Computed values

| Formula | Theory | Remark | Result |
|---|---|---|---|
| single Cr atom on suspended graphene with a hexavacancy (one C6 ring missing) whose 6 rim atoms are each saturated with one F | r2SCAN+rVV10 | this method missed its lab check | energy relative to the free atom (at the transition state for passing through) 0.16 eV; energy relative to bulk Cr (at the transition state for passing through) 3.91 eV; energy relative to an adatom on the pristine sheet (at the transition state for passing through) 0.58 eV |
| one Zr atom on free-standing monolayer h-BN with an isolated B vacancy, rim-substituted by 3 O atoms | RPBE on r2SCAN+rVV10 geometries | the same calculation in r2SCAN+rVV10 missed its lab check; the highest hop lies on one face, not in the crossing | energy relative to the free atom (at the transition state for passing through) 0.10 eV; energy relative to an adatom on the pristine sheet (at the transition state for passing through) 0.57 eV |